Computed values

initially bare Al(100), then modified (added Cl: 6.3 per nm²), recoil ejection of AlCl from the surface, kick along the outward normal to the group fragment of 1 Al and 1 Cl as a whole with ligands that it shared with its neighbours, which has 7 Al-Al and 1 Cl-Al bonds to the surface and whose Al lies 5.03 Å below the highest atom, 1.27 nm² cell at 0 K, one trajectory after a recoil of 4.885 eV by r2SCAN molecular dynamics => force pulling the fragment of 1 Al and 1 Cl back (at 14.59 fs) 1.21 eV/Å, force pulling the fragment of 1 Al and 1 Cl back (at 26.99 fs) 1.72 eV/Å, force pulling the fragment of 1 Al and 1 Cl back (at 43.02 fs) 1.94 eV/Å, force pulling the fragment of 1 Al and 1 Cl back (at 63.32 fs) 1.55 eV/Å, force pulling the fragment of 1 Al and 1 Cl back (at 86.59 fs) 0.78 eV/Å, force pulling the fragment of 1 Al and 1 Cl back (at 109.96 fs) 0.64 eV/Å